## AlN(0001), with OH on three in four of the top Al atoms and H2O on the rest, etch step *Al + *OH + HBr(g) → *Al-Br + H2O(g) (HBr turning OH into H2O), 1.00 nm² cell
r²SCAN+rVV10 results
remark: not checked against measurements; includes a rearrangement after desorption; other bonds change too; the polar slab has an unscreened field; the surface is metastable, as it has a lower form
desorption energy E_des of the volatile product: 0.31 eV